Computed values

At the r²SCAN level, AlAu2GaO4 [P-3m1, #164] shows a lattice thermal conductivity in its best direction at 300 K by the Boltzmann equation in r2SCAN of 27.05 W/(m K) and a rise in the lattice thermal conductivity in r2SCAN at 300 K with one isotope of each element of 0.49 %.